{"compound": "ThNCl", "space_group": "P4/nmm", "system": "start: r²SCAN", "method": "G0W0 from r2SCAN", "G0W0-corrected r2SCAN minimum direct band gap [eV]": 4.55, "direct QP gap minus fundamental QP gap (G_0W_0 from r2SCAN) [eV]": 0.47}